[HSE] OH substituting for Te in freestanding monolayer 2H-WTe2 (remark: the same atoms are lower as another defect; such sites, shapes and spins missed their lab check): spin magnetic moment per supercell, charge state +1 = 0.0 Bohr magnetons, spin magnetic moment per supercell, charge state 0 = 1 Bohr magnetons